Ru3CoNi4 in P2/m, +2.25% shear strain between [001] and [010] by DFT (PBEsol) → average nearest-neighbor distance 2.503 angstrom, shortest bond length from Ru to its first coordination sphere 2.503 angstrom, distance from Ru to its farthest first-shell neighbor 2.592 angstrom
monoclinic ZrGeSiO6 in P2 by DFT (PBEsol) → volume per atom 18.4 Å³/atom
GeWS2Te2 in P3m1 by DFT (LDA) → average DOS within approximately ±0.2 eV of the Fermi level 0.587 states/eV per atom
orthorhombic ordered SrCuSi0.5Ge0.5 in Pmm2, (001)-plane biaxial strain: -2% by DFT (PBEsol) → volume per atom 22.0 Å³/atom